Computed values

## rhombohedral ZrNbC2 [R-3m, No. 166]
DFT (LDA) results
N(E) within ~0.2 eV of E_F: 0.322 states/eV per atom
Fermi velocity averaged over the Fermi surface: 6.210 10⁵ m/s

## rhombohedral Sn2Zr2CGe3 [R3m, No. 160]
SCAN results
N(E) within ~0.2 eV of E_F: 0.345 states/eV per atom